Sr2Pt3CuGa4 (space group P-4m2, tetragonal) | DFT-r2SCAN | interband part of Im ε(ω) at a photon energy of 3 eV: 6.2 | interband part of Im ε(ω) at a photon energy of 5 eV: 5.0
C26H36MnN2O14 (space group P-1, triclinic) | r2SCAN+rVV10 | electron occupation of the 2p subshell per carbon atom: 2.6 | occupied C 2p band center relative to the valence band maximum: -6.05 eV | electron occupation of the 2p subshell per oxygen atom: 4.8 | occupied O 2p band center relative to the valence band maximum: -5.43 eV
Fr2PdBi2 (space group Cmcm) | r2SCAN+rVV10 | average Bader charge of Fr: 0.69 e | average Bader charge of Pd: -0.51 e | average Bader charge of Bi: -0.43 e
CaWB3 (space group P21/m, monoclinic) | DFT-r2SCAN | Drude plasma energy ħΩ_p: 3.50 eV | √⟨v_F²⟩: 4.75 ×10⁵ m/s | ρλ: 20.0 ×10⁻¹⁶ Ω m² | ω_p,min: 2.83 eV | ω_p,max: 4.07 eV | resistivity–mean free path product along the best axis: 14.6 ×10⁻¹⁶ Ω m²